We ran r2SCAN on Ni₃S₄Si (space group C2, monoclinic) and found that its Drude plasma energy ħΩ_p is 0.65 eV, its √⟨v_F²⟩ is 1.25 ×10⁵ m/s, its ρ_0λ product is 162 ×10⁻¹⁶ Ω m², its ω_p,min is 0.37 eV, its maximum plasma frequency is 0.97 eV and its resistivity × MFP along the best axis is 81.9 ×10⁻¹⁶ Ω m².

We ran r2SCAN on MnNi₃Zn₂ (space group P4/mmm, tetragonal) and found that its magnetic polarization J is 0.85 T and its spin polarization at E_F is -2 %.

When MnRhO4 (space group P21/c) is calculated with r²SCAN+U, the total magnetic moment per atom is 0.3 μB per atom.

We ran r2SCAN on CaMgAu5 (space group I-4m2) and found that its stiffness matrix element C11 is 136 GPa, its stiffness matrix element C12 is 95.8 GPa, its stiffness matrix element C13 is 70.4 GPa, its stiffness matrix element C33 is 175 GPa, its stiffness matrix element C44 is 17.4 GPa and its stiffness matrix element C66 is 28.1 GPa.